Simulation summary

Crystal	Symmetry	Case	Theory	Result
cubic indium(III) phosphide	F$\bar{4}$3m	indium-site copper, charge state -2	r2SCAN meta-GGA	distance between Cu and its 4 nearest P neighbours 2.32 Å; force constant k of the Cu–P stretch (4 nearest P atoms) 3.1 eV/Å²
cubic aluminium phosphide	-	copper in an interstitial position, charge state +1	r2SCAN meta-GGA	distance between Cu and its 4 nearest P neighbours 2.39 Å; force constant k of the Cu–P stretch (4 nearest P atoms) 2.6 eV/Å²; distance between Cu and its 6 nearest Al neighbours 2.80 Å; force constant k of the Cu–Al stretch (6 nearest Al atoms) 0.9 eV/Å²